DFT results

Compound & Symmetry & Case & Functional & Remark & Valence band maximum below the vacuum level [eV] & experiment \\
\hline
BiMoO4F & C2/m & (001) surface, ending in Bi over O2F, from the bulk band edges & HSE & - & 7.5 & - \\
indium sesquioxide & Pbca & (001) facet, top layer O, then In and O, from the bulk band edges & r²SCAN & - & 6.4 & In2O3 (Ia-3): ionisation energy 8.15 eV \\
α-HgI2 & P42/nmc & (114) surface, ending in half a plane of I over half a plane of Hg, half a plane of I and I, from the bulk band edges & HSE & - & 6.7 & - \\
Sr2ZnBiP & P2_1/m & (001) facet, top layer Sr, then Bi, from the bulk band edges & HSE & - & 2.4 & - \\
Hg2SnS2Br2 & P2_1/c & (001) facet, top layer 2 Br (out of HgBr2), then Sn, S and Sn, from the bulk band edges & HSE & - & 6.4 & - \\
Nd3Au3Bi4 & I-43d & (211) facet, top layer Au, then Bi, from the bulk band edges & r2SCAN+rVV10 & 4f levels left out & 4.8 & - \\
AgZn2AlS4 & I-42m & (001) facet, top layer half a layer of Zn, then 2 S, from the bulk band edges & r²SCAN & - & 5.9 & - \\
Ca2MnO4 & I4/mmm & (101) surface, ending in half a plane of O over Ca, from the bulk band edges & HSE & - & 5.8 & - \\
CaRu2O6 & P-31m & (0001) facet, top layer half a layer of Ca, then 3 O, from the bulk band edges & HSE & - & 7.7 & - \\
rhombohedral dichromium trisulfide & - & (11-26) facet, top layer 3 S, then Cr, from the bulk band edges & HSE & - & 6.2 & - \\
skutterudite CeRu4P12 & - & (211) facet, top layer P, then CeRu2, from the bulk band edges & r²SCAN & - & 4.3 & - \\
SrGaH5 & Pnma & (001) surface, ending in Sr over 2 H, from the bulk band edges & r²SCAN & - & 4.7 & - \\
AgCd2InS4 & I-42m & (101) surface, ending in half a plane of Ag over S, from the bulk band edges & r2SCAN+rVV10 & - & 6.0 & - \\
MgCd2Se3 & Imm2 & (100) facet, top layer MgCd2Se3, then MgCd2Se3, from the bulk band edges & r2SCAN+rVV10 & - & 6.2 & - \\
SrAgTeF & P4/nmm & (101) surface, ending in Te over AgF, from the bulk band edges & r²SCAN & - & 5.2 & - \\
cubic rubidium sulphide & - & (110) facet, top layer half a layer of Rb2S, then Rb2S, from the bulk band edges & r2SCAN+rVV10 & - & 3.6 & - \\
Ba2CoGe2O7 & P-421m & (110) surface, ending in Ba over 2 O, from the bulk band edges & HSE & - & 4.4 & - \\
NaLaNiWO6 & P2_1/m & (100) facet, top layer 2 O, then O and Na, from the bulk band edges & HSE & - & 7.1 & - \\
potassium chromium trifluoride & C2/m & (021) facet, top layer 2 F, then F, from the bulk band edges & r2SCAN+U & - & 4.3 & - \\
Ca5TeSe4 & I4/m & (310) facet, top layer Ca, then Ca3TeSe4, from the bulk band edges & r2SCAN+rVV10 & - & 4.9 & - \\
BaGa2Se4 & Cccm & (011) facet, top layer 2 Se, then BaGa2, from the bulk band edges & r2SCAN+rVV10 & - & 6.1 & - \\
half-Heusler ScNiSb & - & (100) facet, top layer half a layer of Ni, then ScSb, from the bulk band edges & HSE & - & 3.7 & - \\
Ti2Si2O7 & C2/m & (001) facet, top layer Si, then O, from the bulk band edges & r2SCAN+U & - & 5.2 & - \\
SrNdCuS3 & Pnma & (100) facet, top layer S, then Nd and S, from the bulk band edges & r²SCAN & 4f levels left out & 5.2 & - \\